Simulation summary

DD-PBE0 on HSE06 geometries run on 4H-SiC (space group #186), point defect Os_Si, 4H polytype, charge -1, spin 1/2, on the hexagonal site of Si, about Cs symmetry, nucleus: Si with 4 C at 1.88 to 1.90 Å, 3.09 Å from the atom with the most spin, mean of 2 alike finished: Voronoi atomic spin population ρ = 0.012 electrons
PBEsol on HSE06 geometries run on baddeleyite-type HfO2, nearest-neighbor Nb_Hf–Lu_Hf pair, charge +1, spin 1/2, about C1 symmetry, nucleus: Hf with 7 O at 2.06 to 2.18 Å, 2.16 Å from the atom with the most spin finished: Voronoi atomic spin population ρ = -0.010 electrons